Simulation summary

Q: What does PET-MAD-S 1.6 (machine-learned potential) give for Nb2CN in P3m1, trigonal?
A: The formation energy per atom is -0.53 eV atom⁻¹.

Task: estimate the DFT-LDA result for a two-dimensional crystal of Ga6SeS5 (remark: doubtful).
Answer: CBM depth below vacuum 3.66 eV

Q: What does DFT-LDA give for LaYAl2O6 in R32, rhombohedral?
A: The electron band mass is 1.20 m₀.

Task: estimate the GGA-PBE result for PbSn4Se5 in I4/mmm.
Answer: elastic constant C44 17.07 GPa, VRH Poisson's ratio 0.255, speed of sound (longitudinal, polycrystalline) 3.677 km/s, shear sound speed (polycrystalline) 2.108 km/s and Debye characteristic temperature from elastic data 228.9 K